When the (001) surface plane of monoclinic In2Ni3Sb2 (C2/m, monoclinic) (10.3 Å thick layer) is calculated with WC, the D(E) averaged from about 0.2 eV below to about 0.2 eV above EF is 0.647 states/eV per atom.

We ran DFT-PBE on a two-dimensional structure of AlCr3O4Cl4 and found that its largest single-site spin moment (m_max) is 3.087 μ_B.

When a neutral B vacancy (site 3 of 4) in WMoB4 (P-3m1) (48-atom cell) is calculated with DFT-PBEsol, the D(E) averaged from about 0.4 eV below to about 0.4 eV above EF is 0.311 states/eV per atom.

When a neutral Se antisite on the S site (site 1 of 5) in rhombohedral Cd7S5Se2 (R3m, rhombohedral) (relative to the pure elements, supercell of 42 atoms) is calculated with DFT-PBE, the formation energy is 0.04 eV.